First-principles data

| crystal | system | functional | remark | Maxwell-averaged electron ionisation rate coefficient ⟨σv⟩ at T_e = 2 eV [m³/s] | Maxwell-averaged electron ionisation rate coefficient ⟨σv⟩ at T_e = 3 eV [m³/s] | Maxwell-averaged electron ionisation rate coefficient ⟨σv⟩ at T_e = 5 eV [m³/s] | Maxwell-averaged electron ionisation rate coefficient ⟨σv⟩ at T_e = 10 eV [m³/s] |
|---|---|---|---|---|---|---|---|
| gaseous Al(GeH3)Cl2 | name: dichloro(germyl)aluminium | binary-encounter-Bethe (BEB) theory on Hartree-Fock orbitals with an ωB97M-V threshold | not checked against measurements | 2.7e-16 | 2.5e-15 | 1.8e-14 | 9.7e-14 |
| gaseous GeCl3(OAc) | name: (acetato)trichlorogermane | binary-encounter-Bethe (BEB) theory on Hartree-Fock orbitals with an ωB97M-V threshold | not checked against measurements | 1.7e-16 | 1.9e-15 | 1.6e-14 | 1e-13 |
| gaseous GaMe2(SMe) | name: (methanethiolato)dimethylgallium | binary-encounter-Bethe (BEB) theory on Hartree-Fock orbitals with an ωB97M-V threshold | not checked against measurements | 5.6e-16 | 4e-15 | 2.4e-14 | 1.2e-13 |
| gaseous FeH(CO)2 | name: dicarbonylhydridoiron | binary-encounter-Bethe (BEB) theory on Hartree-Fock orbitals with an ωB97M-V threshold | not checked against measurements; Hartree-Fock's electronic state may differ from DFT's; a ground state's spin is unsure | 2.9e-16 | 1.8e-15 | 1e-14 | 5.1e-14 |
| gaseous SnH2 | name: tin dihydride | binary-encounter-Bethe (BEB) theory on Hartree-Fock orbitals with an ωB97M-V threshold | not checked against measurements | 4.8e-16 | 3e-15 | 1.5e-14 | 5.8e-14 |
| gaseous Ga(tBu) | name: (tert-butyl)gallium | binary-encounter-Bethe (BEB) theory on Hartree-Fock orbitals with an ωB97M-V threshold | not checked against measurements | 1e-15 | 5.2e-15 | 2.5e-14 | 1.1e-13 |
| gaseous MoCp2(NH2) | name: amidobis(cyclopentadienyl)molybdenum | binary-encounter-Bethe (BEB) theory on Hartree-Fock orbitals with an ωB97M-V threshold | not checked against measurements; Hartree-Fock's electronic state may differ from DFT's | 2.5e-15 | 1.2e-14 | 5.6e-14 | 2.4e-13 |
| gaseous GeMe2(OH)2 | name: dihydroxydimethylgermane | binary-encounter-Bethe (BEB) theory on Hartree-Fock orbitals with an ωB97M-V threshold | not checked against measurements | 1.4e-16 | 1.5e-15 | 1.2e-14 | 7.1e-14 |
| gaseous Ga(allyl)3 | name: tris(allyl)gallium | binary-encounter-Bethe (BEB) theory on Hartree-Fock orbitals with an ωB97M-V threshold | not checked against measurements | 9.5e-16 | 6.3e-15 | 3.6e-14 | 1.8e-13 |
| gaseous WCl5(SH) | name: pentachloro(sulfanyl)tungsten | binary-encounter-Bethe (BEB) theory on Hartree-Fock orbitals with an ωB97M-V threshold | not checked against measurements; Hartree-Fock's electronic state may differ from DFT's | 3.6e-16 | 3.5e-15 | 2.6e-14 | 1.5e-13 |
| gaseous GeH2(NMe3) | name: dihydrido(trimethylamine)germanium | binary-encounter-Bethe (BEB) theory on Hartree-Fock orbitals with an ωB97M-V threshold | not checked against measurements | 1.1e-15 | 6e-15 | 2.8e-14 | 1.2e-13 |
| gaseous ZrMe3 | name: trimethylzirconium | binary-encounter-Bethe (BEB) theory on Hartree-Fock orbitals with an ωB97M-V threshold | not checked against measurements; Hartree-Fock's electronic state may differ from DFT's | 1.1e-15 | 5.6e-15 | 2.7e-14 | 1.2e-13 |